Simulation summary

formula & symmetry & method & V/N [Å3/atom] \\
\hline
Tl$_5$Ca$_3$Cl$_{12}$ & P-62m & r²SCAN+rVV10 & 28.2 \\